Calculated properties

We ran harmonic transition-state theory on rev-vdW-DF2 on cyclo[CH(O)CHCHCHCH]_ads → Cp_ads + O_ads on the (110) facet of Mo (remark: this method missed its lab check on barriers) and found that its log10 k<sub>f</sub>(200 °C) in s⁻¹ is 11.2, its log10 k<sub>f</sub>(300 °C) in s⁻¹ is 11.6, its log10 k<sub>f</sub>(400 °C) in s⁻¹ is 11.9 and its log10 of the reverse rate constant in s⁻¹ at 300 °C, per site at unit coverages is -3.6.

We ran harmonic transition-state theory on r2SCAN+rVV10//rev-vdW-DF2 on N<sub>2</sub>* → 2 N* on O-precovered Ru(0001) (11.8 O/nm²) (slab cell with a surface area of 1.02 nm²) (remark: the same calculation in rev-vdW-DF2 missed its lab check on clean surfaces' barriers) and found that its log10 k<sub>f</sub>(200 °C) in s⁻¹ is -21.8, its log10 k<sub>f</sub>(300 °C) in s⁻¹ is -16.0, its log10 k<sub>f</sub>(400 °C) in s⁻¹ is -11.9, its log10 of the reverse rate constant in s⁻¹ at 300 °C, per site at unit coverages is -5.8 and its log10 of the reactive sticking coefficient at 300 °C, neglecting site blocking by the layer is -28.2.

We ran harmonic transition-state theory on r2SCAN+rVV10//rev-vdW-DF2 on HN(CH<sub>3</sub>)<sub>2</sub>* → CH<sub>3</sub>NHCH<sub>2</sub>* + H* on Co(0001) (remark: the same calculation in rev-vdW-DF2 missed its lab check on barriers) and found that its log10 k<sub>f</sub>(200 °C) in s⁻¹ is 3.8, its log10 k<sub>f</sub>(300 °C) in s⁻¹ is 5.4, its log10 k<sub>f</sub>(400 °C) in s⁻¹ is 6.4, its log10 of the reverse rate constant in s⁻¹ at 300 °C, per site at unit coverages is 4.0 and its reactive sticking coefficient at 300 °C (log10) is -1.4.

We ran harmonic transition-state theory on r2SCAN+rVV10//rev-vdW-DF2 on the conversion of adsorbed CH<sub>3</sub>NC(CH<sub>3</sub>)NC and adsorbed oxygen into adsorbed CH<sub>2</sub>NC(CH<sub>3</sub>)NC and adsorbed OH on Rh(111) (remark: the same calculation in rev-vdW-DF2 missed its lab check on barriers; the slab's lower magnetic state isn't used) and found that its log10(k<sub>f</sub>/s⁻¹) at 200 °C, per site at unit coverages is -0.1, its log10(k<sub>f</sub>/s⁻¹) at 300 °C, per site at unit coverages is 2.1, its log10(k<sub>f</sub>/s⁻¹) at 400 °C, per site at unit coverages is 3.6 and its log10 of the reverse rate constant in s⁻¹ at 300 °C, per site at unit coverages is 2.1.